DFT results

According to HSE06+D3(BJ)//r2SCAN+rVV10, a 4-atom Sn cluster on bare Ge(100), with buckled dimers (p(2×2)) (lowest form found, unreacted with the surface) (remark: the same calculation in r2SCAN+rVV10 missed its lab check; the flat form isn't level) has a binding energy per atom against isolated adatoms (positive if bound) of 0.39 eV, a binding energy per atom against free atoms (positive if bound) of 3.60 eV and an energy to split into adsorbed clusters of 2 and 2 atoms of 0.47 eV. At the r2SCAN+rVV10 level, the reaction ZnEt2 → ZnEt* + Et* (dissociative adsorption) on bare MgO(100) (1.41 nm² cell) shows a zero-point correction to the adsorption energy before reaction of -0.01 eV. At the r²SCAN level, a Ga atom (bonded to 4 O; 3.48 Å from the defect) at an O vacancy holding two H (charge 0; as two H on metals; the missing O was bonded to 2 Ga and 1 Zn; nearest metals Ga at 1.7 Å, Ga at 2.0 Å, Zn at 2.4 Å, Zn at 3.0 Å and Zn at 3.3 Å) in amorphous Ga-Zn-O with Ga:Zn = 1:1 (remark: such values missed their lab check; a learned potential made the glass) shows a quadrupole coupling C_Q of ⁷¹Ga of 16.3 MHz and a field-gradient asymmetry η of 0.62. At the r2SCAN+rVV10//rev-vdW-DF2 level, Mo(acac)3 adsorbed on Mo(110) precovered with 1.1 acac per nm² (1.75 nm² cell, acac: acetylacetonate) (remark: the same calculation in rev-vdW-DF2 missed its lab check on clean surfaces; the layer rearranges into a higher form than its reference, and a lower one may exist; the search may have missed a lower arrangement of the layer) shows an adsorption energy (negative if bound) of -6.37 eV and a change in adsorption energy from the clean surface (positive if weaker) of 0.92 eV. At the PBE0-D3(BJ)//ωB97X-D3(BJ) level, the reaction of gaseous SiH(N(CH3)2)3 with Zn(C2H5)2 to give Si(CH2CH3)(N(CH3)2)3 and ZnH(C2H5) (remark: not checked against measurements) shows a reaction enthalpy at 298 K of -26.7 kJ/mol. At the r2SCAN ΔSCF on r2SCAN+rVV10 geometries level, a Si atom (bonded to 4 F, and to O of the surface) of intact adsorbed SiF4 on bare monoclinic-phase HfO2 (001) substrate (coverage 0.95 per nm²) (remark: not checked against measurements; the surface is metastable, as it has a lower form; at best metastable, as a reacted form is lower; a bond of the surface opens) shows a core-level Si 2p3/2 binding-energy shift (relative to Si bonded to 4 F in gaseous SiF4) of -1.72 eV, an initial-state part of the Si 2p3/2 shift (relative to Si bonded to 4 F in gaseous SiF4) of 0.35 eV and a final-state (screening) part of the Si 2p3/2 shift (relative to Si bonded to 4 F in gaseous SiF4) of -2.07 eV. At the optB88-vdW//rev-vdW-DF2 level, the reaction OH* → H* + O* on Al/Rh-terminated RhAl(110) precovered with 8.9 O per nm² (1.01 nm² cell) (remark: not checked against measurements; the surface itself rearranges; the layer rearranges into a higher form than its reference, and a lower one may exist; may include a further rebuilding of the surface) shows a reaction energy (each species adsorbed separately) of 0.22 eV. According to TASK, an O vacancy with 2 N in place of 2 O beside it near the interface of amorphous Al2O3 on bixbyite In2O3(001) (0.0 Å into the bixbyite In2O3 from interface 1) (remark: one site in one model; a metastable level in HSE06; involves a charge at which two N have bonded as N2 or its anion; includes a wider rearrangement of the stack; the same calculation in HSE06 missed its lab check) has a transition level above valence band of bixbyite In2O3 (+6/+5) of 0.74 eV and a transition level above valence band of bixbyite In2O3 (+5/+4) of 0.17 eV.